[HSEsol] ZnBaOTe (space group P63mc): magnetic moment = 0.00 μB/atom